r2SCAN predicts that Cs₂Bi₂V₂MoO₁₂ (010) (Cc) has a surface energy per unit area of 0.3 J m⁻². r2SCAN gives Zr₅Al₄ (0001) (P6₃/mcm) a surface energy per unit area of 1.9 J m⁻². r2SCAN predicts that the (10-14) surface of nitratine (NaNO3) (R-3c) has a surface energy per unit area of 0.2 J m⁻². r2SCAN predicts that the (1-10) surface of Mg4Zr15O34 (P-1) has a surface energy per unit area of 1.2 J m⁻². r2SCAN gives the (101̄1) face of CaNb₂O₆ (calcium metaniobate) (P3̄) a surface energy per unit area of 0.7 J m⁻². r2SCAN predicts that Pt₂TiO₆ (301̄) (P2/m) has a surface energy per unit area of 0.7 J m⁻². r2SCAN predicts that LiCdIn₂ (212) (P4/mmm) has a surface energy per unit area of 0.5 J m⁻². r²SCAN+rVV10 gives the (101) surface of K2CuV2O7 (P-421m) (remark: perhaps lowered by a distortion) a surface energy per unit area of 0.5 J m⁻². r2SCAN predicts that MnCo₃ (101̄0) (P6₃/mmc) has a surface energy per unit area of 1.9 J m⁻². r²SCAN+D4 predicts that the (10-11) surface of GaBCH3F3 (P-3m1) (remark: perhaps lowered by a distortion) has a surface energy per unit area of 0.0 J m⁻². r2SCAN gives LuHf₃Be₄Ge₄ (110) (Fmm2) a surface energy per unit area of 1.8 J m⁻². r2SCAN gives the (201) surface of GdMnCu4 (Cmmm) a surface energy per unit area of 1.5 J m⁻². r²SCAN+rVV10 predicts that the (211) surface of FeSeS (P213) (no spin) (remark: may be polar) has a surface energy per unit area of 1.5 J m⁻². r2SCAN predicts that NdNiGe₃ (111) (Cmmm) (non-spin-polarized) has a surface energy per unit area of 1.2 J m⁻². r2SCAN gives the (001) surface of Sc6RhN4 (I4/mmm) a surface energy per unit area of 1.4 J m⁻². r2SCAN gives Sr₂PtSb₂ (001) (Cmc2₁) a surface energy per unit area of 0.4 J m⁻². r2SCAN gives GaAl₂As₃ (010) (Imm2) a surface energy per unit area of 0.8 J m⁻². r²SCAN+rVV10 gives K₂Sr₆Cd₇Ge₃₉ (112̄0) (R3) (remark: may be polar) a surface energy per unit area of 0.8 J m⁻². r2SCAN predicts that the (111) face of Cu₂O (cuprous oxide) (Pn3̄m) has a surface energy per unit area of 0.8 J m⁻². r2SCAN predicts that Cu₆Be₂Si₃ (011) (Ibam) has a surface energy per unit area of 0.7 J m⁻². r²SCAN+rVV10 predicts that TlNbI₃Br₃ (101̄0) (R3) has a surface energy per unit area of 0.2 J m⁻². r²SCAN+rVV10 gives Y₄N₃S (011̄8) (R3̄m) a surface energy per unit area of 1.2 J m⁻². r2SCAN gives ordered GaTa₀.₅Nb₁.₅O₆ (021) (Cmmm) (remark: may be polar) a surface energy per unit area of 1.0 J m⁻². r2SCAN predicts that TmBiO₃ (111) (C2/c) has a surface energy per unit area of 0.7 J m⁻².